| crystal | space group | case | method | remark | surface energy per unit area [J/m^2] |
|---|---|---|---|---|---|
| Ta2Nb5Co6 | R-3m | (10-11) surface, 4.2 Å film | MACE-MPA-0 (machine-learned potential) | - | 2.7 |
| AuGaTe3 | P-1 | (010) face, t_film = 6.4 Å | HISS | doubtful: it includes the strain energy of another functional's geometry | 0.1 |
| InAl2PSb2 | P3m1 | (11-20) face, t_film = 6.4 Å | r2SCAN+SOC | doubtful: it includes the strain energy of another functional's geometry | 0.5 |
| Ti2Se | C2/m | (001) surface, 9.1 Å film | HSE06 | doubtful: it includes the strain energy of another functional's geometry | 0.7 |